First-principles data

formula & space group & functional & result \\
\hline
Be$_{4}$MoC$_{3}$ & #194 & DFT-LDA & TDDFT absorption depth at 30.4 nm 14.6 nm; TDDFT absorption depth at 58.4 nm 7.7 nm; reflectivity at 30.4 nm (TDDFT) 1.24 %; reflectivity at 58.4 nm (TDDFT) 31.1 % \\
PtB & #166 & DFT-LDA & TDDFT absorption depth at 30.4 nm 13.2 nm; TDDFT absorption depth at 58.4 nm 6.3 nm; reflectivity at 30.4 nm (TDDFT) 1.94 %; reflectivity at 58.4 nm (TDDFT) 20.9 % \\
W$_{3}$Nb$_{2}$C$_{3}$N$_{2}$ & #38 & DFT-LDA & TDDFT absorption depth at 30.4 nm 7.5 nm; TDDFT absorption depth at 58.4 nm 5.2 nm; reflectivity at 30.4 nm (TDDFT) 3.47 %; reflectivity at 58.4 nm (TDDFT) 32.2 % \\
Rh$_{3}$Tc$_{4}$B$_{4}$ & #69 & DFT-LDA & TDDFT absorption depth at 30.4 nm 12.5 nm; TDDFT absorption depth at 58.4 nm 5.0 nm; reflectivity at 30.4 nm (TDDFT) 1.24 %; reflectivity at 58.4 nm (TDDFT) 28.5 % \\
Al$_{3}$BS$_{6}$ & #5 & DFT-LDA & TDDFT absorption depth at 30.4 nm 285.4 nm; TDDFT absorption depth at 58.4 nm 18.6 nm; reflectivity at 30.4 nm (TDDFT) 0.26 %; reflectivity at 58.4 nm (TDDFT) 11.3 %; 1/e absorption depth at 30.4 nm normalised to that at 58.4 nm 15.3 \\
MgS$_{2}$ & #205 & DFT-LDA & TDDFT absorption depth at 30.4 nm 385.2 nm; TDDFT absorption depth at 58.4 nm 20.0 nm; reflectivity at 30.4 nm (TDDFT) 0.19 %; reflectivity at 58.4 nm (TDDFT) 9.4 %; 1/e absorption depth at 30.4 nm normalised to that at 58.4 nm 19.3 \\
PtCr$_{3}$ & #223 & DFT (r2SCAN) & TDDFT absorption depth at 30.4 nm 18.7 nm; TDDFT absorption depth at 58.4 nm 6.9 nm; reflectivity at 30.4 nm (TDDFT) 0.64 %; reflectivity at 58.4 nm (TDDFT) 16.7 % \\
AlKS$_{2}$ & #140 & DFT-LDA & TDDFT absorption depth at 30.4 nm 104.2 nm; TDDFT absorption depth at 58.4 nm 16.3 nm; reflectivity at 30.4 nm (TDDFT) 0.44 %; reflectivity at 58.4 nm (TDDFT) 4.6 %; 1/e absorption depth at 30.4 nm normalised to that at 58.4 nm 6.4 \\
SbCl$_{3}$ & #176 & DFT-LDA & TDDFT absorption depth at 30.4 nm 147.4 nm; TDDFT absorption depth at 58.4 nm 13.7 nm; reflectivity at 30.4 nm (TDDFT) 0.22 %; reflectivity at 58.4 nm (TDDFT) 7.1 %; 1/e absorption depth at 30.4 nm normalised to that at 58.4 nm 10.7 \\
AlLi$_{3}$Cl$_{6}$ & #146 & DFT-LDA & TDDFT absorption depth at 30.4 nm 328.0 nm; TDDFT absorption depth at 58.4 nm 11.8 nm; reflectivity at 30.4 nm (TDDFT) 0.32 %; reflectivity at 58.4 nm (TDDFT) 9.5 %; 1/e absorption depth at 30.4 nm normalised to that at 58.4 nm 27.8 \\
cubic CsGeCl3 & Pm-3m & DFT (r2SCAN) & TDDFT absorption depth at 30.4 nm 138.7 nm; TDDFT absorption depth at 58.4 nm 10.9 nm; reflectivity at 30.4 nm (TDDFT) 0.35 %; reflectivity at 58.4 nm (TDDFT) 11.4 %; 1/e absorption depth at 30.4 nm normalised to that at 58.4 nm 12.8 \\
beta-BiKS$_{2}$ & - & DFT-LDA & TDDFT absorption depth at 30.4 nm 49.2 nm; TDDFT absorption depth at 58.4 nm 22.3 nm; reflectivity at 30.4 nm (TDDFT) 0.23 %; reflectivity at 58.4 nm (TDDFT) 2.1 %; 1/e absorption depth at 30.4 nm normalised to that at 58.4 nm 2.2 \\
LiMg3S3Cl & P4/mmm & DFT-LDA & TDDFT absorption depth at 30.4 nm 600.7 nm; TDDFT absorption depth at 58.4 nm 21.0 nm; reflectivity at 30.4 nm (TDDFT) 0.15 %; reflectivity at 58.4 nm (TDDFT) 6.9 %; 1/e absorption depth at 30.4 nm normalised to that at 58.4 nm 28.5 \\
Co$_{8}$S$_{9}$Cl$_{60}$ & #143 & DFT (r2SCAN) & TDDFT absorption depth at 30.4 nm 193.7 nm; TDDFT absorption depth at 58.4 nm 11.2 nm; reflectivity at 30.4 nm (TDDFT) 0.25 %; reflectivity at 58.4 nm (TDDFT) 7.4 %; 1/e absorption depth at 30.4 nm normalised to that at 58.4 nm 17.2 \\
Os$_{2}$Zr & #227 & DFT-LDA & TDDFT absorption depth at 30.4 nm 11.4 nm; TDDFT absorption depth at 58.4 nm 6.5 nm; reflectivity at 30.4 nm (TDDFT) 2.32 %; reflectivity at 58.4 nm (TDDFT) 27.3 % \\
AlRe$_{2}$Si & #123 & DFT (r2SCAN) & TDDFT absorption depth at 30.4 nm 57.3 nm; TDDFT absorption depth at 58.4 nm 8.2 nm; reflectivity at 30.4 nm (TDDFT) 0.29 %; reflectivity at 58.4 nm (TDDFT) 40.8 % \\